{"formula": "MnPdGe", "sg": "P6̄2m", "xc": "r²SCAN", "largest local moment [μB]": 3.90, "magnitude of the spin polarisation of the Fermi-level density of states [%]": 2}
{"formula": "Li₄Mg₂Ru₂O₉", "sg": "C2/m", "xc": "r²SCAN", "ρ [g/cm^3]": 4.36, "cohesive energy Ec [eV/atom]": 4.77}